## monolayer of WS2, one impact of a neutral 50 eV Ar atom, incident along the normal, aimed at a point 0.1 Å from the highest atom, which is S, on a line that passes 0.10 Å from S at the top and 1.73 Å from W 1.6 Å below the top, slab at 0 K
RPBE molecular dynamics results
remark: not checked against measurements; one trajectory, not a mean
kinetic energy of the reflected argon atom: 1.31 eV
E_out/Ein for reflected Ar: 2.6 %

## Si(100)-(2×1), with one H on each dimer atom, after 6.8 exchanges per nm² of H for Cl, one impact of a neutral 25 eV Ar atom, incident along the normal, on a line that passes 1.95 Å from Cl 1.9 Å above the top and 1.23 Å from Si 2.5 Å below the top, slab at 0 K
r2SCAN molecular dynamics results
remark: not checked against measurements; one trajectory, not a mean
kinetic energy of the reflected argon atom: 0.82 eV
E_out/Ein for reflected Ar: 3.3 %
off-normal exit angle of the reflected Ar projectile: 34 degrees
angular deflection of the scattered argon from its initial direction: 146 degrees

## Cu(111) surface, bare before 9.1 Cl per nm² were added, one impact of a neutral 25 eV Ar atom, incident along the normal, aimed at a point 0.1 Å from the middle of the widest gap between the top atoms, on a line that passes 0.09 Å from Cu 0.5 Å below the top and 1.39 Å from Cu 2.5 Å below the top, slab at 0 K
r2SCAN molecular dynamics results
remark: not checked against measurements; the total energy wasn't well conserved; one trajectory, not a mean
kinetic energy of the reflected argon atom: 3.41 eV
E_out/Ein for reflected Ar: 13.6 %